Computed values

## palladium monosilicide [Pnma], MnP prototype, b < a < c setting, pure shear stress on (101) along [010], other strains free to relax
r2SCAN meta-GGA results
strain energy at 1.4% shear strain: 0.8 meV atom⁻¹
strain energy at 3.5% shear strain: 4.7 meV atom⁻¹
strain energy at 7% shear strain: 18.6 meV atom⁻¹
strain energy at 10.5% shear strain: 40.9 meV atom⁻¹
strain energy at 12.2% shear strain: 55.3 meV atom⁻¹
strain energy at 14% shear strain: 71.5 meV atom⁻¹

## silicon [Fd-3m], ordered alloy with nitrogen at a site fraction x = 1/16 on the silicon sublattice, R3m Si15N cell, zero net charge, (111)[11-2] shear deformation with all other strains free to relax
r2SCAN meta-GGA results
remark: the cell distorts with no load, and only one orientation of that was followed
strain energy at 1.4% shear strain: 0.6 meV atom⁻¹
strain energy at 3.5% shear strain: 3.4 meV atom⁻¹
strain energy at 7% shear strain: 13.0 meV atom⁻¹
strain energy at 10.5% shear strain: 28.0 meV atom⁻¹
strain energy at 12.2% shear strain: 37.2 meV atom⁻¹
strain energy at 14% shear strain: 47.4 meV atom⁻¹

## diplatinum silicide [I4/mmm], tensile axis ∥ [001], all other σij = 0
r2SCAN meta-GGA results
remark: past the first instability in r2SCAN
elastic strain energy per atom under a tensile strain of 32.5%: 603.1 meV atom⁻¹
elastic strain energy per atom under a tensile strain of 35%: 676.9 meV atom⁻¹
elastic strain energy per atom under a tensile strain of 37.5%: 751.1 meV atom⁻¹
elastic strain energy per atom under a tensile strain of 40%: 825.1 meV atom⁻¹
elastic strain energy per atom under a tensile strain of 42.5%: 898.8 meV atom⁻¹
elastic strain energy per atom under a tensile strain of 45%: 971.7 meV atom⁻¹

## WC [P-6m2], WC-type structure, in shear on (10-11) along [-12-10], other stresses relaxed
r2SCAN meta-GGA results
strain energy at 1.4% shear strain: 1.7 meV atom⁻¹
strain energy at 3.5% shear strain: 10.9 meV atom⁻¹
strain energy at 7% shear strain: 43.1 meV atom⁻¹
strain energy at 10.5% shear strain: 94.7 meV atom⁻¹
strain energy at 14% shear strain: 163.3 meV atom⁻¹
strain energy at 17.5% shear strain: 243.5 meV atom⁻¹

## molybdenum [Im-3m], ordered alloy with hafnium at a site fraction x = 1/16 on the molybdenum sublattice, neutral Mo15Hf supercell, space group Pm-3m, uniaxial tension along [100], transverse stresses relaxed
r2SCAN meta-GGA results
elastic strain energy per atom under a tensile strain of 1%: 1.8 meV atom⁻¹
elastic strain energy per atom under a tensile strain of 2.5%: 11.1 meV atom⁻¹
elastic strain energy per atom under a tensile strain of 5%: 42.5 meV atom⁻¹
elastic strain energy per atom under a tensile strain of 7.5%: 90.2 meV atom⁻¹
elastic strain energy per atom under a tensile strain of 10%: 150.5 meV atom⁻¹
elastic strain energy per atom under a tensile strain of 12.5%: 217.5 meV atom⁻¹

## gallium arsenide [F-43m], ordered alloy with silicon at a site fraction x = 1/8 on the gallium sublattice, F-43m Ga7SiAs8 cell, zero net charge, (111)[11-2] shear deformation with all other strains free to relax
r2SCAN meta-GGA results
strain energy at 21% shear strain: 56.2 meV atom⁻¹
strain energy at 24.5% shear strain: 77.3 meV atom⁻¹
strain energy at 28% shear strain: 101.0 meV atom⁻¹
strain energy at 31.5% shear strain: 126.7 meV atom⁻¹
strain energy at 35% shear strain: 153.8 meV atom⁻¹
strain energy at 38.5% shear strain: 182.0 meV atom⁻¹

## barium fluoride [Fm-3m], fluorite structure, (111)[11-2] shear, other stress components relaxed
r2SCAN meta-GGA results
remark: past the peak, where the crystal may have given way; past the first instability in r2SCAN
strain energy at 35.9% shear strain: 212.0 meV atom⁻¹

## titanium nitride [Fm-3m], ordered alloy with molybdenum at a site fraction x = 1/8 on the titanium sublattice, neutral Ti7MoN8 cell of symmetry Fm-3m, in tension along [100], other stresses relaxed
r2SCAN meta-GGA results
elastic strain energy per atom under a tensile strain of 15%: 213.5 meV atom⁻¹
elastic strain energy per atom under a tensile strain of 17.5%: 261.5 meV atom⁻¹

## aluminum nitride [P6_3mc], ordered alloy with boron at a site fraction x = 1/4 on the aluminum sublattice, wurtzite-derived Al3BN4 supercell, neutral, Cm, B in whole (0001) planes, under (10-10)[-12-10] shear, other stress components fully relaxed
r2SCAN meta-GGA results
remark: the cell distorts with no load, and only one orientation of that was followed; B has broken a bond, so the cell is no longer wurtzite
strain energy at 21% shear strain: 101.4 meV atom⁻¹
strain energy at 22.8% shear strain: 114.4 meV atom⁻¹
strain energy at 24.5% shear strain: 127.0 meV atom⁻¹

## MoSi2 [P6222], C40 structure, in tension along [2-1-10], other stresses relaxed
r2SCAN meta-GGA results
remark: treated as a metal, though r2SCAN gives it a small gap
elastic strain energy per atom under a tensile strain of 1%: 1.6 meV atom⁻¹
elastic strain energy per atom under a tensile strain of 2.5%: 9.7 meV atom⁻¹
elastic strain energy per atom under a tensile strain of 5%: 36.3 meV atom⁻¹
elastic strain energy per atom under a tensile strain of 7.5%: 75.9 meV atom⁻¹
elastic strain energy per atom under a tensile strain of 10%: 125.7 meV atom⁻¹
elastic strain energy per atom under a tensile strain of 12.5%: 182.6 meV atom⁻¹

## AlP [F-43m], in tension along [110], other stresses relaxed
r2SCAN meta-GGA results
elastic strain energy per atom under a tensile strain of 1%: 0.9 meV atom⁻¹
elastic strain energy per atom under a tensile strain of 2.5%: 5.3 meV atom⁻¹
elastic strain energy per atom under a tensile strain of 5%: 20.3 meV atom⁻¹
elastic strain energy per atom under a tensile strain of 7.5%: 43.7 meV atom⁻¹
elastic strain energy per atom under a tensile strain of 10%: 74.3 meV atom⁻¹
elastic strain energy per atom under a tensile strain of 12.5%: 110.9 meV atom⁻¹

## chromium disilicide [P6_222], C40, tension ∥ [2-1-10], all other σij = 0
r2SCAN meta-GGA results
elastic strain energy per atom under a tensile strain of 1%: 1.5 meV atom⁻¹
elastic strain energy per atom under a tensile strain of 2.5%: 8.9 meV atom⁻¹
elastic strain energy per atom under a tensile strain of 5%: 33.1 meV atom⁻¹
elastic strain energy per atom under a tensile strain of 7.5%: 69.5 meV atom⁻¹
elastic strain energy per atom under a tensile strain of 10%: 115.2 meV atom⁻¹
elastic strain energy per atom under a tensile strain of 12.5%: 167.9 meV atom⁻¹

## CoSi2 [Fm-3m], fluorite-type structure, in shear on (110) along [1-10], other stresses relaxed
r2SCAN meta-GGA results
remark: past the first instability in r2SCAN
strain energy at 42% shear strain: 378.1 meV atom⁻¹
strain energy at 45.5% shear strain: 449.7 meV atom⁻¹
strain energy at 49% shear strain: 527.8 meV atom⁻¹
strain energy at 50.5% shear strain: 561.2 meV atom⁻¹
strain energy at 52.5% shear strain: 604.8 meV atom⁻¹
strain energy at 56% shear strain: 682.9 meV atom⁻¹

## Mo2C [Pbcn], ζ-Fe2N-type structure, axes a < c < b, in tension along [001], other stresses relaxed
r2SCAN meta-GGA results
elastic strain energy per atom under a tensile strain of 1%: 1.5 meV atom⁻¹
elastic strain energy per atom under a tensile strain of 2.5%: 9.1 meV atom⁻¹
elastic strain energy per atom under a tensile strain of 5%: 34.6 meV atom⁻¹
elastic strain energy per atom under a tensile strain of 7.5%: 73.8 meV atom⁻¹
elastic strain energy per atom under a tensile strain of 10%: 123.7 meV atom⁻¹
elastic strain energy per atom under a tensile strain of 12.5%: 180.9 meV atom⁻¹

## cobalt aluminide [Pm-3m], under (110)[001] shear, all other stress components relaxed
r2SCAN meta-GGA results
remark: run without spin, though a magnetic state lies lower at the highest stress
strain energy at 1.4% shear strain: 1.1 meV atom⁻¹
strain energy at 3.5% shear strain: 7.0 meV atom⁻¹
strain energy at 7% shear strain: 27.7 meV atom⁻¹
strain energy at 10.5% shear strain: 60.7 meV atom⁻¹
strain energy at 14% shear strain: 104.3 meV atom⁻¹
strain energy at 17.5% shear strain: 156.2 meV atom⁻¹

## germanium telluride [R3m], polar rhombohedral structure, shear on the (11-20) plane along [-1101], other stress components relaxed
r2SCAN meta-GGA results
strain energy at 1.4% shear strain: 0.7 meV atom⁻¹
strain energy at 3.5% shear strain: 4.0 meV atom⁻¹
strain energy at 5.2% shear strain: 8.6 meV atom⁻¹

## Ni [Fm-3m], in shear on (111) along [1-10], other stresses relaxed
DFT (PBEsol) results
strain energy at 1.4% shear strain: 0.5 meV atom⁻¹
strain energy at 3.5% shear strain: 3.4 meV atom⁻¹
strain energy at 7% shear strain: 12.8 meV atom⁻¹
strain energy at 10.5% shear strain: 26.7 meV atom⁻¹
strain energy at 12.2% shear strain: 34.7 meV atom⁻¹
strain energy at 14% shear strain: 43.0 meV atom⁻¹

## antimony telluride [R-3m], tetradymite structure, uniaxial tensile stress along [2-1-10]
r2SCAN+rVV10 results
elastic strain energy per atom under a tensile strain of 1%: 0.6 meV atom⁻¹
elastic strain energy per atom under a tensile strain of 2.5%: 3.5 meV atom⁻¹
elastic strain energy per atom under a tensile strain of 5%: 13.2 meV atom⁻¹

## iridium monosilicide [Pnma], MnP-type, b < a < c, uniaxial tension along [001], all other stress components relaxed
r2SCAN meta-GGA results
elastic strain energy per atom under a tensile strain of 1%: 0.9 meV atom⁻¹
elastic strain energy per atom under a tensile strain of 2.5%: 5.9 meV atom⁻¹
elastic strain energy per atom under a tensile strain of 5%: 23.0 meV atom⁻¹
elastic strain energy per atom under a tensile strain of 7.5%: 49.9 meV atom⁻¹
elastic strain energy per atom under a tensile strain of 10%: 85.5 meV atom⁻¹
elastic strain energy per atom under a tensile strain of 12.5%: 128.2 meV atom⁻¹

## cadmium sulfide [P6_3mc], wurtzite-type, stretched along [10-10] with transverse and shear stresses relaxed to zero
r2SCAN meta-GGA results
elastic strain energy per atom under a tensile strain of 1%: 0.4 meV atom⁻¹
elastic strain energy per atom under a tensile strain of 2.5%: 2.5 meV atom⁻¹
elastic strain energy per atom under a tensile strain of 5%: 9.9 meV atom⁻¹
elastic strain energy per atom under a tensile strain of 7.5%: 22.4 meV atom⁻¹
elastic strain energy per atom under a tensile strain of 10%: 39.8 meV atom⁻¹
elastic strain energy per atom under a tensile strain of 12.5%: 61.8 meV atom⁻¹

## magnesium aluminate [Fd-3m], spinel, uniaxial-stress tension along [110]
r2SCAN meta-GGA results
elastic strain energy per atom under a tensile strain of 1%: 0.8 meV atom⁻¹
elastic strain energy per atom under a tensile strain of 2.5%: 5.0 meV atom⁻¹
elastic strain energy per atom under a tensile strain of 5%: 18.9 meV atom⁻¹
elastic strain energy per atom under a tensile strain of 7.5%: 40.1 meV atom⁻¹
elastic strain energy per atom under a tensile strain of 10%: 66.8 meV atom⁻¹
elastic strain energy per atom under a tensile strain of 12.5%: 97.1 meV atom⁻¹